First-principles data

With DFT (LDA), we obtain for the (11-20) surface of InSc2N3 [P3m1] (3.4 Å film) a surface formation energy of 1.63 J m⁻².